Bis(ethylbenzene)molybdenum adsorbed on bare cubic TaN(100), distorted (in-plane cell area 1.54 nm²) was studied in r2SCAN+rVV10 (remark: a structure isn't fully relaxed; the adsorbed molecule has a nearly broken bond; the ideal slab's distortion is peculiar to this cell), where its shortest distance from the molecule's C to the surface's Ta equals 2.19 Å, its shortest distance from the molecule's Mo to the surface's N equals 2.15 Å, its shortest distance from the molecule's H to the surface's Ta equals 1.98 Å, its elongation of the molecule's most stretched Mo-C bond on adsorption equals 70 % and its net Bader charge of the adsorbed molecule equals -0.86 e.